First-principles data

When interstitial N in Rh (space group Fm-3m) (most stable site, N next to 6 Rh) is calculated with r2SCAN, the minimum N-Rh distance is 2.01 Å and the shortest distance from N to any Rh site of the undistorted host lattice is 1.90 Å.